When YAlO3 (yttrium monoaluminate) in P63cm, No. 185 is calculated with HSE, the theoretical band gap Eg is 5.7 eV. We ran r²SCAN on the (0001) surface of Ni5Si3 in P63/mcm (no spin) and found that its surface energy σ is 1.6 J m-2. We ran DFT-LDA on Ti2ZnC in P63/mmc, No. 194 and found that its bulk modulus is 143 GPa. We ran r²SCAN on an interstitial cadmium atom (Cd_i) in Zr4N5 in C2/m, No. 12 and found that its change in total magnetic moment of the cell on adding one Cd atom is 0.00 μB. We ran HSE on MgBe2N2 in P-3m1, No. 164 and found that its theoretical band gap Eg is 5.4 eV. When Cu2CdGeSe3S in Cm, No. 8 is calculated with the study of doping limits (r2SCAN+rVV10, against HSE06's band edges), the n-type doping limit below the CBM is 0.34 eV, the p-type pinning energy relative to the VBM is 0.05 eV and the larger of the doping-limit offsets EC − E_lim(n) and E_lim(p) − EV is 0.34 eV. When NbTe5 in Cmcm is calculated with r2SCAN+D4, the bulk modulus is 21 GPa. When 6H-BaTcO3 in P63/mmc is calculated with r²SCAN, the largest site-resolved magnetic moment is 1.46 μB, the magnetization is 0.00 T and the lowest energy among non-FM spin configurations, referenced to FM is -307 meV per magnetic atom.